DFT results

We ran r2SCAN+rVV10 with HSE06 band edges on trigonal BaMg2P2 (0001) covered by trigonal NiTe2 (0001) (remark: this method failed a lab check: a barrier's change between two metals on one substrate) and found that its n-type barrier height is 1.08 eV and its p-type barrier height is 0.67 eV.
We ran r2SCAN+rVV10 with HSE06 band edges on trigonal Hf2N2S (01-11) covered by cubic Ni3Ge (100) (remark: this method failed a lab check: a barrier's change between two metals on one substrate) and found that its n-type barrier height is 0.44 eV and its p-type barrier height is 1.31 eV.
When YOF (0001) with a W (110) overlayer is calculated with r2SCAN+rVV10 with HSE06 band edges, the n-type barrier height is 2.77 eV.
We ran r2SCAN with HSE06 band edges on Si (100) covered by Ru2Si, with Ag segregation (remark: this method failed its lab check) and found that its n-type barrier height is 0.60 eV and its p-type barrier height is 0.52 eV.
We ran r2SCAN with HSE06 band edges on Hf2Si on Ge(111) and found that its n-type barrier height is 0.60 eV and its p-type barrier height is 0.05 eV.
When trigonal Si3N4 (10-10) covered by tetragonal Zr3Ge (110) is calculated with r2SCAN+rVV10 with HSE06 band edges (remark: this method failed a lab check: a barrier's change between two metals on one substrate), the n-type barrier height is 3.48 eV and the p-type barrier height is 2.66 eV.
When tetragonal NbO2 (100) covered by TaN (10-11) [P-62m] is calculated with r2SCAN+rVV10 with HSE06 band edges (remark: this method failed a lab check: a barrier's change between two metals on one substrate), the n-type barrier height is 0.71 eV and the p-type barrier height is 0.81 eV.
When orthorhombic BaCO3 (100) covered by bcc Na (110) is calculated with r2SCAN+rVV10 with HSE06 band edges (remark: this method failed a lab check: a barrier's change between two metals on one substrate), the n-type barrier height is 1.30 eV and the p-type barrier height is 4.96 eV.
We ran r2SCAN+rVV10 with HSE06 band edges on Fd-3m TiW(110) [bcc (110)] on Pm-3m LaAlO3(110) (remark: this method failed a lab check: a barrier's change between two metals on one substrate) and found that its n-type barrier height is 0.41 eV and its p-type barrier height is 4.46 eV.
When the a-BScO3/4H-SiC heterojunction is calculated with r2SCAN with hybrid band edges (remark: a learned potential made the glass; this method failed a lab check: barrier for electrons), the electron tunneling barrier is 1.554 eV.
We ran r2SCAN on Zr_Ni at the NiSi(001)/Si(001) interface (1.12×10¹⁴ per cm²) (remark: another sort of site lies lower; an idealized interface; this method failed its lab check) and found that its n-type SBH is 0.58 eV and its hole Schottky barrier height is 0.20 eV.
We ran r2SCAN+rVV10 with HSE06 band edges on the TiS3 monolayer/Pb (111) interface (remark: this method failed a lab check: a barrier's change between two contacts, against spectra) and found that its n-type barrier height is 0.195 eV and its p-type barrier height is 0.92 eV.
When amorphous Hf0.6Zr0.4O2 on monolayer MoS2 is calculated with r2SCAN with hybrid band edges (remark: a learned potential made the glass; this method failed its lab check), the electron tunneling barrier is 2.072 eV and the hole tunneling barrier is 1.637 eV.
When Si (110) covered by TiSi, with Pt segregation is calculated with r2SCAN with HSE06 band edges (remark: this method failed its lab check), the n-type barrier height is 0.79 eV and the p-type barrier height is 0.33 eV.
We ran r2SCAN with hybrid band edges on the a-Ta0.9Zr0.1O2.45/GaP heterojunction (remark: a learned potential made the glass; this method failed its lab check) and found that its electron tunneling barrier is 0.647 eV and its hole tunneling barrier is 2.74 eV.
When orthorhombic Bi2TeO6 (111) covered by rhombohedral Bi4Se3 (0001) is calculated with r2SCAN+rVV10 with HSE06 band edges (remark: this method failed a lab check: a barrier's change between two metals on one substrate), the n-type barrier height is 0.44 eV and the p-type barrier height is 2.52 eV.
When orthorhombic CaSO4 (010) covered by tetragonal WSi2 (001) is calculated with r2SCAN+rVV10 with HSE06 band edges (remark: this method failed a lab check: a barrier's change between two metals on one substrate), the n-type barrier height is 3.07 eV and the p-type barrier height is 5.15 eV.
When 4H-SiC (000-1) covered by RhAs is calculated with r2SCAN with HSE06 band edges (remark: this method failed its lab check), the n-type barrier height is 1.15 eV and the p-type barrier height is 1.98 eV.
When Er3Si5 on Si(111), with segregated Cl is calculated with r2SCAN with HSE06 band edges (remark: this method failed its lab check; 4f levels left out), the n-type barrier height is 0.39 eV and the p-type barrier height is 0.73 eV.
When monolayer WSe2 on TaN(100) is calculated with r2SCAN+rVV10 with HSE06 band edges (remark: this method failed a lab check: a barrier's change between two contacts, against spectra), the n-type barrier height is 0.429 eV and the p-type barrier height is 1.321 eV.
We ran r2SCAN+rVV10 with HSE06 band edges on tetragonal Pr2O2Te (101) covered by orthorhombic Ir3Si4 (100) (remark: this method failed a lab check: a barrier's change between two metals on one substrate; 4f levels left out) and found that its n-type barrier height is 1.15 eV and its p-type barrier height is 1.10 eV.
We ran r2SCAN with HSE06 band edges on InGaAs2 (001) covered by Zr2Ag (remark: this method failed its lab check) and found that its n-type barrier height is -0.24 eV and its p-type barrier height is 0.75 eV.
We ran r2SCAN with hybrid band edges on the a-SnO2/MoS2 monolayer heterojunction (remark: a learned potential made the glass; this method failed its lab check) and found that its electron tunneling barrier is -1.781 eV and its hole tunneling barrier is 2.582 eV.
When enargite-type Cu3PSe4 (110) covered by bcc Ta (100) is calculated with r2SCAN+rVV10 with HSE06 band edges (remark: this method failed a lab check: a barrier's change between two metals on one substrate), the n-type barrier height is 0.58 eV and the p-type barrier height is 0.49 eV.